Simulation summary

With PBEsol+SOC, we obtain for CsRbMgMnF6 in Pmmm (remark: doubtful: it includes the strain energy of another functional's geometry) a Rb2MgMnF6–Cs2MgMnF6 mixing energy (P4/mmm endmembers as reference) of 1.181 meV atom⁻¹.